Crystal, System, Method, Remark, Result
AlH2Cp adsorbed on Al-terminated Ni2Al3(10-11), -, RPBE//rev-vdW-DF2, "the same calculation in rev-vdW-DF2 missed its lab check; an adsorbate's ring lies on the surface, and has nearly left its metal", "formation energy (against AlH2Cp(g)) -1.07 eV; energy of formation from Al(s), CH4(g) and H2(g) 6.09 eV"
one F atom replacing one O atom in amorphous In-Ga-Zn oxide (In:Ga:Zn atomic ratio 3:1:1), "O site whose first shell was In at 2.12, 2.24, 2.34 and 2.37 Å, electron chemical potential at the CBM, atomic chemical potentials set by ½F2 and ½O2", DD-PBE0, a learned potential made the glass; not checked against measurements; one site in one model; includes a lasting rearrangement of the glass, energy of formation for charge state +1 -1.17 eV
an Al vacancy near the interface of pseudomorphic Al0.5Ga0.5N on GaN(0001), "1.0 Å into the Al0.5Ga0.5N from interface 2, the N face, (000-1), of GaN against Al0.5Ga0.5N, at a site bonded to 4 N, Fermi level at the VBM of GaN, against fcc Al", HISS, one site in one model; a broken-symmetry spin state; a hybrid's energy for a metal is a doubtful reference; not checked against measurements, formation energy for a defect charge of +1 8.72 eV
atomic Si adsorbed on Ni-terminated δ-Ni2Si(100) (axes b < a < c) precovered with 2.9 PF3 per nm², 1.05 nm² cell, rev-vdW-DF2, this method missed its lab check on clean surfaces, formation energy ΔEf with respect to gaseous SiH4 and H2 -0.54 eV
Al(Me-amd)(CH3) adsorbed on Al/Cu-terminated η2-CuAl(001) (axes b < c < a), "Me-amd: N,N'-dimethylacetamidinate", optB88-vdW//rev-vdW-DF2, the same calculation in rev-vdW-DF2 missed its lab check, "formation energy relative to Al(s), CH4(g), NH3(g) and H2(g) 1.51 eV"
a Ga vacancy near the interface of SiO2 on the polar faces of Al0.25Ga0.75N, "5.8 Å into the Al0.25Ga0.75N from interface 1, the metal face, (0001), of Al0.25Ga0.75N against SiO2, at a site bonded to 4 N, Fermi level at the VBM of Al0.25Ga0.75N, against α-Ga", HSE06, one site in one model; a hybrid's energy for a metal is a doubtful reference; not checked against measurements, formation energy for a defect charge of -1 8.68 eV
oxygen interstitial (O_i) in amorphous In-Zn oxide with In:Zn = 2:1, "at a site where it rests at charge 0 as a peroxide ion, with O bonded to In at 2.21 Å, In at 2.27 Å, In at 2.27 Å, and O bonded to In at 2.09 Å, In at 2.36 Å, In at 2.64 Å, Fermi level at the conduction band minimum, against ½O2", DD-PBE0, "a learned potential made the glass; not checked against measurements, and a related check on crystals missed; one site in one model; includes a lasting rearrangement of the glass", energy of formation for charge state -2 -1.13 eV
CH3O adsorbed on Ru(0001) precovered with 5.9 CO per nm², 1.02 nm² cell, rev-vdW-DF2, this method missed its lab check on clean surfaces, "ΔEf (vs. CH4(g), H2O(g), H2(g)) 0.20 eV; adsorption energy penalty vs. the clean surface (positive = weaker binding) -0.14 eV"
atomic H adsorbed on Si-terminated C54-TiSi2(111) precovered with 6.6 I per nm², slab cell with a surface area of 1.36 nm², optB88-vdW//rev-vdW-DF2, the same calculation in rev-vdW-DF2 missed its lab check on clean surfaces; the surface itself rearranges, formation energy w.r.t. H2 gas -0.05 eV; adsorption energy penalty vs. the clean surface (positive = weaker binding) 0.20 eV
chlorine interstitial (Cl_i) in amorphous In-Ga oxide with In:Ga = 1:2, "site where the -1 charge state is a chloride anion, Cl coordinated to one Ga at 2.45 Å and two In at 2.84 and 2.99 Å, EF at the conduction band edge, with respect to 1/2 Cl2", HSE06 (relaxed in HSE06), a learned potential made the glass; not checked against measurements; one site in one model; includes a lasting rearrangement of the glass, energy of formation for charge state -1 -0.69 eV
COH at Al-terminated ZrAl3(110) (D0₂₃ phase), -, r2SCAN+rVV10//rev-vdW-DF2, the same calculation in rev-vdW-DF2 missed its lab check, "ΔEf (vs. CH4(g), H2O(g), H2(g)) 2.59 eV"
Cp adsorbed on Rh(100), -, RPBE//rev-vdW-DF2, the same calculation in rev-vdW-DF2 missed its lab check, formation energy ΔEf with respect to gaseous CH4 and H2 5.10 eV